Computed values

Compound, Space group, Case, Method, Remark, Result
amorphous SiO2 on amorphous InGaZnO4 (model 2), -, O atom (bonded to 2 Ga at 1.83 to 1.85 Å and 1 Zn at 2.11 Å; 2.6 Å from the defect's centre; 3.2 Å into the amorphous InGaZnO4 from the interface) at an O vacancy with 2 N in place of 2 O beside it (charge +6; 4.0 Å into the amorphous InGaZnO4 from the interface) in a stack, PBEsol ΔSCF on HSE06 geometries, atoms' shifts narrowly missed their lab check; one small model of the interface; includes a wider rearrangement of the stack; an unsure alignment; atoms move off their sites; the defect has rebonded away from its first site; a final state kept from drawing electrons into an empty level, core-level O 1s binding-energy shift (relative to the mean line inside the amorphous InGaZnO4 without the defect) 1.38 eV; initial-state part of the O 1s shift (relative to the mean line inside the amorphous InGaZnO4 without the defect) 1.25 eV; final-state (screening) part of the O 1s shift (relative to the mean line inside the amorphous InGaZnO4 without the defect) 0.13 eV
GaAl3P4, P-43m, "Ge on P's site, an ordered alloy", HSE06, not checked against measurements, zero phonon line (electron capture at charge 0) 1.58 eV; relaxation energy (electron capture at charge 0) 0.35 eV; mean phonon energy (electron capture at charge 0) 40 meV; lower bound on the Huang Rhys factor (electron capture at charge 0) 8.9; classical barrier to nonradiative capture (electron capture at charge 0) 1.06 eV; emission peak if radiative (electron capture at charge 0) 1.22 eV